HSE06 ΔSCF on r2SCAN+rVV10 geometries gives an N atom (bonded to 2 C and Si, and to Hf of the surface; one of 2 alike) of intact adsorbed SiMe2(NMe2)2 on HfO2 (amorphous, 6.7 surface F per nm²) (coverage 0.84 per nm²) (remark: not checked against measurements; one small patch, and a learned potential made the glass; the surface is metastable, as it has a lower form) a change in N 1s binding energy from that of N bonded to one Si and 2 C in bis(dimethylamino)dimethylsilane vapour of 1.65 eV.

r2SCAN ΔSCF predicts that an interstitial hydrogen atom next to substitutional beryllium on the gallium site (H_i–Be_Ga) in gallium nitride (charge 0, atom: N with 1 H at 1.01 Å and 3 Ga at 1.94 Å, 1.0 Å from the defect) (remark: such values missed their lab check) has an EB(N 1s) − EB(N 1s, perfect crystal) of 0.82 eV, an initial-state component of the nitrogen 1s XPS chemical shift, referenced to the defect-free host of 0.37 eV and a core-hole screening component of the nitrogen 1s XPS chemical shift vs. the defect-free crystal of 0.45 eV.